Compound  Space group  System  Method  Result
BeAg2TiS4  I-42m  -2% uniaxial strain along [100]  PET-OMat-S (machine-learned potential)  wavenumber of the lowest-lying optical phonon at the Brillouin zone centre (negative if imaginary) 49.55 1/cm
CdHSbSr  #156  -  PBEsol  heat of formation -0.6 eV per atom
CoNi  R-3m  -  PBEsol+DMFT  maximum dynamically screened moment of a d shell in the paramagnetic state 0.928 μB; highest instantaneous on-site magnetic moment of the d electrons 1.657 μB; quasiparticle mass enhancement 2.359
AgGaSc  #187  -  BLYP  density of states within about 0.2 eV of the Fermi energy 0.801 states/eV per atom; mean Fermi velocity ⟨v_F⟩ 3.928 10⁵ m/s
GaBNP  P3m1  at 2 GPa  r2SCAN  average volume per atom 12 Å^3/atom
MgTa2Sn  P4/mmm  on the lattice of MgZr2Sn  PBEsol  density of states within about 0.2 eV of the Fermi energy 0.504 states/eV per atom; mean Fermi velocity ⟨v_F⟩ 4.218 10⁵ m/s; direction-averaged ω_p 4.098 eV; bare in-plane plasma frequency ω_p,ab 3.709 eV; c-axis unscreened plasma energy 4.782 eV; directionally averaged resistivity–mean free path product 17.47 10⁻¹⁶ Ω m²
Be₄C₃N₈Si  #5  -  PBEsol  calculated electronic band gap 3.1 eV
AlB3P4  R3m  -  HSE06  calculated smallest valence-to-conduction band gap at the same k-point 2.188 eV